Simulation summary

Calculations on a full inhibitor layer of butanethiol (bound by BuSH + NH2* → C4H9S* + NH3) on aminated m-HfO2(001) (3.8 μ-NH2 and 3.8 μ-OH per nm²) (surface cell area 1.06 nm², 3.8 molecules nm⁻²) with r2SCAN+rVV10 (remark: the slab has a lower form) yield a mean interatomic distance of the S-Hf bonds to the surface of 2.69 Å, an average Bader charge on each molecule's largest adsorbed fragment of -0.57 e and a change in surface dipole moment per simulation cell from the uninhibited surface (positive when its positive end faces outward) of -0.49 e Å.